Computed values

With r2SCAN with the gap of G0W0 from r2SCAN, with independent particles, we obtain for cubic barium tin oxide (Pm-3m) (gap: G0W0, wavelength: 248, period: 100, width: 30, height: 150) a film's refractive index n at 248 nm of 2.11 and a film's extinction coefficient k at 248 nm of 0.18.

Calculations on LaHg2Bi (Fm-3m) (gap: HSE06, wavelength: 248, period: 100, width: 30, height: 150) with PBEsol, with independent particles yield a film's refractive index n at 248 nm of 1.02 and a film's extinction coefficient k at 248 nm of 2.44.